Simulation summary

## reaction C2* → 2 C* on Ru/Si-terminated CsCl-type RuSi(110)
optB88-vdW//rev-vdW-DF2 results
remark: the same calculation in rev-vdW-DF2 missed its lab check; the surface itself rearranges; only an estimate, as no saddle converged
activation energy (E_a) relative to the adsorbed reactant state: 1.34 eV

## HCO(a) → CH(a) + O(a) on the Ru(0001) facet
RPBE//rev-vdW-DF2 results
activation energy (E_a) relative to the adsorbed reactant state: 0.87 eV

## the reaction SiI2* → SiI* + I* on Ni-terminated δ-Ni2Si(100) (axes b < a < c)
rev-vdW-DF2 results
remark: this method missed its lab check; a bond is so stretched that an adsorbate may be little more than its pieces; the saddle has no imaginary mode on a rigid slab
activation energy (E_a) relative to the adsorbed reactant state: 0.01 eV

## CH2OH(a) → CHOH(a) + H(a) on the Rh(211) facet
r²SCAN+rVV10//rev-vdW-DF2 results
remark: the same calculation in rev-vdW-DF2 missed its lab check; the slab's lower magnetic state isn't used
activation energy (E_a) relative to the adsorbed reactant state: 0.25 eV

## SiI3CH2CHCH2(ads) → SiI2CH2CHCH2(ads) + I(ads) on NiSi(111) with mixed Ni/Si termination
optB88-vdW//rev-vdW-DF2 results
remark: the same calculation in rev-vdW-DF2 missed its lab check
activation energy (E_a) relative to the adsorbed reactant state: 0.41 eV
transition-state energy referenced to the vapor-phase reactant: -1.59 eV

## Zn–Cl bond scission of ZnCl* to Zn* + Cl* over Mo(110)
RPBE//rev-vdW-DF2 results
activation energy (E_a) relative to the adsorbed reactant state: 0.05 eV

## C2H4(ads) → 2 CH2(ads) on Co(0001)
rev-vdW-DF2 results
remark: this method missed its lab check
activation energy (E_a) relative to the adsorbed reactant state: 0.92 eV
transition-state energy referenced to the vapor-phase reactant: -0.23 eV

## the reaction C2H6* → 2 CH3* on Si-terminated IrSi(011) (axes b < a < c)
rev-vdW-DF2 results
remark: this method missed its lab check
activation energy (E_a) relative to the adsorbed reactant state: 2.16 eV
transition-state energy referenced to the vapor-phase reactant: 1.91 eV

## the reaction PtCl2(CO)* → PtCl(CO)* + Cl* on Si-terminated PtSi(011) (axes b < a < c)
optB88-vdW//rev-vdW-DF2 results
remark: the same calculation in rev-vdW-DF2 missed its lab check; the saddle is mainly another motion than the bond's breaking; further bonds break past the saddle
activation energy (E_a) relative to the adsorbed reactant state: 0.01 eV

## reaction Al(iPr-amd)I* → Al(iPr-amd)* + I* on Al/Ni-terminated NiAl(110), iPr-amd: N,N'-diisopropylacetamidinate
RPBE//rev-vdW-DF2 results
remark: a bond is so stretched that an adsorbate may be little more than its pieces
activation energy (E_a) relative to the adsorbed reactant state: 0.22 eV

## elementary step Mo(NH2)(HF)F3* → Mo(NH2)F3* + HF* on the Mo/N termination of β-Mo2N(001)
rev-vdW-DF2 results
remark: this method missed its lab check
activation energy (E_a) relative to the adsorbed reactant state: 0.13 eV

## scission of surface-bound Ir(CH2CHCH2)(CH2CCH2) into surface-bound Ir(CH2CHCH2) and CH2CCH2 on Ir(111)
RPBE//rev-vdW-DF2 results
activation energy (E_a) relative to the adsorbed reactant state: 0.22 eV

## B2* → 2 B* on the Al-terminated (110) surface of Al3Ta
RPBE//rev-vdW-DF2 results
activation energy (E_a) relative to the adsorbed reactant state: 2.20 eV

## CoH(PF3)2(ads) → Co(PF3)2(ads) + H(ads) on CoAl(110) with mixed Al/Co termination
optB88-vdW//rev-vdW-DF2 results
remark: the same calculation in rev-vdW-DF2 missed its lab check; the saddle has no imaginary mode on a rigid slab
activation energy (E_a) relative to the adsorbed reactant state: 0.20 eV

## surface reaction SiO(ads) → O(ads) + Si(ads) on Al/Ir-terminated IrAl(110)
r²SCAN+rVV10//rev-vdW-DF2 results
remark: the same calculation in rev-vdW-DF2 missed its lab check; a pose that displaces a surface atom is lower; only an estimate, as no saddle converged
activation energy (E_a) relative to the adsorbed reactant state: 0.57 eV

## Al(C2H5)2Cl(ads) → Al(C2H5)2(ads) + Cl(ads) on RhAl(110) with mixed Al/Rh termination
optB88-vdW//rev-vdW-DF2 results
remark: the same calculation in rev-vdW-DF2 missed its lab check
activation energy (E_a) relative to the adsorbed reactant state: 0.20 eV
transition-state energy referenced to the vapor-phase reactant: -1.57 eV